DFT results

Q: What does DFT-r2SCAN give for Cs2RbMnH6 (I4/mmm)?
A: The centroid of the occupied Cs 5p PDOS (E_F = 0) is -10.21 eV, the centroid of the occupied Rb 4p PDOS (E_F = 0) is -13.13 eV and the centroid of the occupied Mn 3d PDOS (E_F = 0) is -4.12 eV.

Task: estimate the DFT-r2SCAN result for SrBa3N2F2 (Cm).
Answer: root-mean-square displacement of Ba along one axis at 0 K 0.040 Å, root-mean-square displacement of Sr along one axis at 0 K 0.043 Å, root-mean-square displacement of N along one axis at 0 K 0.072 Å and root-mean-square displacement of F along one axis at 0 K 0.079 Å

Q: What does DFT-r2SCAN give for BiP4O12 (C2/c)?
A: The mean atomic volume is 13 Å3/atom.

Q: What does r2SCAN with spin–orbit coupling give for Pd8Cr2Mg (C2/m)?
A: The Cr orbital magnetic moment (spin quantization axis along b) is 0.021 Bohr magnetons and the orbital moment μ_L of Cr for spins parallel to [0.37 0 1] is 0.009 Bohr magnetons.